Simulation summary

| Crystal | Space group | Case | Method | Remark | Result |
|---|---|---|---|---|---|
| AlGeP | P3m1 | self-trapped electron | DFT (r2SCAN) | no self-trapped carrier was found | trapping energy 0.00 eV |
| β-N4Si3 | P6_3/m | O–Al complex (O_i–Al_Si) | hybrid DFT (HSE06) | the host may rearrange around O_i(-2) | complex binding energy (positive means attraction) for EF = Ev + Eg/2 -0.43 eV |
| Fe3O12P3Sr | Imma | (010) surface, outermost layer half a layer of O, subsurface half a layer of SrPO2, half a layer of O and FeO2, from the bulk band edges | r2SCAN+U | - | CBM depth below vacuum 5.26 eV |
| N2S3Y4 | Pnnm | Mg replacing Y, 4g position, fractional coordinates 0.21, 0.44, 0, growth environment where the defect forms most readily | r2SCAN with HSE06 band edges | further charges may be stable | formation energy with the Fermi level at midgap 1.91 eV |
| Ca3MgO4 | Cmmm | Cl on O's site, site 4h at 0.26 0 0.5 | r2SCAN with HSE06 band edges | further charges may be stable | unpaired electron count at charge +1 0.00; unpaired electron count at charge 0 1 |
| YF3 | - | O migration by the interstitial mechanism, orthorhombic, charge 0 | RPA+ on r2SCAN's orbitals | this method missed its lab check | migration energy barrier for 3D percolation 0.82 eV |
| CaO8V2Zr | I-4m2 | Al replacing Zr, in the growth regime where the defect forms most readily | r2SCAN with HSE06 band edges | - | formation energy with the Fermi level at midgap 2.97 eV |
| witherite (BaCO3) | - | Na replacing Ba | r2SCAN with HSE06 band edges | further charges may be stable | unpaired electron count at charge 0 1; unpaired electron count at charge -1 0.00 |